With transition-state theory on rev-vdW-DF2//r2SCAN+rVV10, we obtain for bis(ethylbenzene)molybdenum adsorbed on a full inhibitor layer of bis(dimethylamino)dimethylsilane (bound by SiMe2(NMe2)2 + H* → SiC4H12N* + C2H7N; 2.1 per nm²) on a-SiO₂ slab with 4.1 surface OH per nm² (10 Pa gas pressure, 1.45 nm² cell) (remark: not checked against measurements; one patch of a glass that a learned potential made; the slab has a lower form; with estimated vibrations) a log10 of the equilibrium fractional coverage by the intact molecule, ignoring reactions (250 °C) of -9.5.
With transition-state theory on rev-vdW-DF2//r2SCAN+rVV10, we obtain for bis(diethylamino)silane adsorbed on a full inhibitor layer of (dimethylamino)trimethylsilane (bound by SiMe3(NMe2) → SiC5H14N* + ½ H2; 2.0 per nm²), less one molecule per cell, on clean (110) surface of tungsten (10 Pa gas pressure, 1.48 nm² cell) (remark: not checked against measurements; with estimated vibrations) a log10 of the equilibrium fractional coverage by the intact molecule, ignoring reactions (250 °C) of 0.0.